Calculated properties

orthorhombic C2HfNb in Pmmm was studied in DFT-PBE, where its D(E) averaged from about 0.4 eV below to about 0.4 eV above E_F equals 0.300 states/eV per atom and its relative energy vs. Pmmn ordering equals 9.993 meV/atom.

cubic Sb4Si3 in Fd-3m was studied in MS2, where its D(E) averaged from about 0.4 eV below to about 0.4 eV above E_F equals 0.576 states/eV per atom.

Within DFT-r2SCAN, Co3Ir2Si10 in R-3m (-0.8% biaxial strain in the (010) plane) is found to have a volume per atom of 13 Å³ per atom.

tetragonal FMnSbSr in P4/nmm was studied in DFT-PBEsol, where its maximum spin magnetic moment on a single atom equals 3.512 Bohr magnetons.